compound  symmetry  theory  result
Ni₂Ge  No. 59  r²SCAN  Bader partial charge averaged over Ni sites -0.04 e; Bader partial charge averaged over Ge sites 0.08 e
C₈H₁₆CuIN₂  No. 20  r²SCAN+rVV10  Bader partial charge averaged over N sites -1.10 e; Bader partial charge averaged over H sites 0.06 e; Bader partial charge averaged over Cu sites 0.46 e; Bader partial charge averaged over C sites 0.16 e; Bader partial charge averaged over I sites -0.53 e
YMgCo₂Ge₂  No. 164  r²SCAN  Bader partial charge averaged over Y sites 1.71 e; Bader partial charge averaged over Mg sites 1.60 e; Bader partial charge averaged over Co sites -0.62 e; Bader partial charge averaged over Ge sites -1.03 e
Sc₆MgPt₅  No. 71  r²SCAN  Bader partial charge averaged over Sc sites 1.61 e; Bader partial charge averaged over Mg sites 1.40 e; Bader partial charge averaged over Pt sites -2.21 e
ScHfGa₆  No. 123  r²SCAN  Bader partial charge averaged over Sc sites 1.40 e; Bader partial charge averaged over Hf sites 1.31 e; Bader partial charge averaged over Ga sites -0.45 e
MnRhO4  I41md  r²SCAN+U  Bader partial charge averaged over Mn sites 2.05 e; Bader partial charge averaged over Rh sites 1.73 e; Bader partial charge averaged over O sites -0.94 e
C₁₃H₁₄BClN₄O₄  No. 2  r²SCAN+rVV10  Bader partial charge averaged over C sites 0.45 e; Bader partial charge averaged over H sites 0.19 e; Bader partial charge averaged over B sites 2.30 e; Bader partial charge averaged over O sites -1.35 e; Bader partial charge averaged over N sites -1.30 e; Bader partial charge averaged over Cl sites -0.25 e
PbLaAgTe₃  No. 11  r²SCAN+rVV10  Bader partial charge averaged over Ag sites 0.06 e; Bader partial charge averaged over Pb sites 0.81 e; Bader partial charge averaged over La sites 1.71 e; Bader partial charge averaged over Te sites -0.86 e